Calculated properties

HSE06 predicts that a Si interstitial in low quartz (SiO2) (charge +1, spin 1/2, about C1 symmetry, nucleus: O with 2 Si at 1.60 to 1.64 Å, 2.78 Å from the atom with the most spin) (remark: the state is in doubt) has a p-orbital spin population in the atom's PAW sphere of 0.032 electrons. HSE06 predicts that interstitial N in monoclinic HfO2 (charge 0, spin 1/2, about C1 symmetry, nucleus: O with 1 N at 1.39 Å and 3 Hf at 2.17 to 2.30 Å, 1.39 Å from the atom with the most spin) has a p-orbital spin population in the atom's PAW sphere of 0.152 electrons.